Simulation summary

compound, space group, system, theory, remark, result
orthorhombic MgSc₃Zn, #63, -, HSE06 hybrid DFT, -, density of states N(E) averaged over approximately EF ± 0.2 eV 0.647 states/eV per atom
orthorhombic Cu₅Sn, #65, "(100) surface, t_film = 7.6 Å", DFT (PBEsol), -, density of states N(E) averaged over approximately EF ± 0.2 eV 0.335 states/eV per atom
GdPd2In, Fm-3m, "(110) surface, 4.8 Å film", HISS, doubtful, density of states N(E) averaged over approximately EF ± 0.2 eV 0.334 states/eV per atom
tetragonal Rh₄NiIn₅, #123, "(110) surface, t_film = 6.6 Å", DFT (PBEsol), doubtful, density of states N(E) averaged over approximately EF ± 0.2 eV 0.568 states/eV per atom
rutile tungsten(IV) oxide, -, "(101) surface, t_film = 9.4 Å", TASK, -, density of states N(E) averaged over approximately EF ± 0.2 eV 0.106 states/eV per atom
Ag3In, I4/mmm, "(100) surface, 4.2 Å film", v2-sregTM, doubtful, density of states N(E) averaged over approximately EF ± 0.2 eV 0.312 states/eV per atom
monoclinic TiWO₃, #12, "(100) surface, t_film = 10.4 Å", MS0, -, density of states N(E) averaged over approximately EF ± 0.2 eV 0.471 states/eV per atom
rhombohedral BaPdInGa, #160, "(112̄0) surface, t_film = 8.9 Å", optB88-vdW, doubtful, density of states N(E) averaged over approximately EF ± 0.2 eV 0.586 states/eV per atom
cubic MnIr₃, #221, -, BEEF-vdW, -, density of states N(E) averaged over approximately EF ± 0.2 eV 1.011 states/eV per atom; ⟨vF⟩ 3.926 10⁵ m/s; degree of spin polarisation around EF 55.89 %; max. atomic spin moment ms 2.621 Bohr magnetons
Mg7Zn2Al2, C2/m, "(100) surface, 10.6 Å film", r2SCAN+rVV10, -, density of states N(E) averaged over approximately EF ± 0.2 eV 0.394 states/eV per atom
cubic TiVFeCo, #216, "(110) surface, t_film = 4.1 Å", r2SCAN meta-GGA, doubtful, density of states N(E) averaged over approximately EF ± 0.2 eV 0.711 states/eV per atom; degree of spin polarisation around EF -8.38 %; max. atomic spin moment ms 2.164 Bohr magnetons
rhombohedral Fe₂Sb₃, #167, -, AM05, -, density of states N(E) averaged over approximately EF ± 0.2 eV 0.782 states/eV per atom; degree of spin polarisation around EF -23.80 %; max. atomic spin moment ms 0.457 Bohr magnetons
AuCu2Zn, Pmm2, "(110) surface, 10.8 Å film", DFT (PBEsol), -, density of states N(E) averaged over approximately EF ± 0.2 eV 0.353 states/eV per atom
orthorhombic ZrRhGe, #62, "(010) surface, t_film = 4.0 Å", DFT (PBEsol), "doubtful: the average over energy may be far from the value at the Fermi level itself, and can even change the other way", density of states N(E) averaged over approximately EF ± 0.2 eV 0.789 states/eV per atom
CoPd2Ni5, Immm, "(001) surface, 22.5 Å film", BEEF-vdW, -, density of states N(E) averaged over approximately EF ± 0.2 eV 1.299 states/eV per atom; degree of spin polarisation around EF -74.16 %; max. atomic spin moment ms 1.780 Bohr magnetons
hexagonal RuNi₂Cu, #187, "(112̄0) surface, t_film = 3.8 Å", r2SCAN meta-GGA, -, density of states N(E) averaged over approximately EF ± 0.2 eV 1.006 states/eV per atom; degree of spin polarisation around EF -22.92 %; max. atomic spin moment ms 1.235 Bohr magnetons
orthorhombic tungsten monophosphide, -, "(010) surface, t_film = 9.7 Å", r2SCAN+SOC, -, density of states N(E) averaged over approximately EF ± 0.2 eV 0.509 states/eV per atom
tetragonal Ag₂In₃, #127, -, DFT (PBEsol), doubtful, density of states N(E) averaged over approximately EF ± 0.2 eV 0.378 states/eV per atom
tetragonal Ru₄Pt₃, #139, "(110) surface, t_film = 3.8 Å", HSE06 hybrid DFT, -, density of states N(E) averaged over approximately EF ± 0.2 eV 0.910 states/eV per atom
tetragonal Ca₄La₂As₃O₂, #139, "(101) surface, t_film = 13.3 Å", HSE12s, -, density of states N(E) averaged over approximately EF ± 0.2 eV 0.290 states/eV per atom
TiPdAu, I4mm, "(100) surface, 8.3 Å film", r2SCAN meta-GGA, -, density of states N(E) averaged over approximately EF ± 0.2 eV 0.981 states/eV per atom
tetragonal PdIn₂, #140, "(100) surface, t_film = 13.1 Å", r2SCAN meta-GGA, -, density of states N(E) averaged over approximately EF ± 0.2 eV 0.393 states/eV per atom
monoclinic ScCr₂Te₄, #12, -, DFT (PBEsol), -, density of states N(E) averaged over approximately EF ± 0.2 eV 0.538 states/eV per atom; degree of spin polarisation around EF 46.84 %; arithmetic mean of the Voigt and Reuss shear moduli 29.89 GPa; Hill-averaged Young's modulus 74.25 GPa; max. atomic spin moment ms 3.227 Bohr magnetons; Hill-averaged Poisson ratio 0.242
tetragonal WRhNi₆, #139, -, DFT (PBEsol), -, density of states N(E) averaged over approximately EF ± 0.2 eV 1.137 states/eV per atom; degree of spin polarisation around EF -18.07 %; arithmetic mean of the Voigt and Reuss shear moduli 109.0 GPa; Hill-averaged Young's modulus 285.8 GPa; elastic stiffness c11 370.5 GPa; elastic stiffness c12 193.1 GPa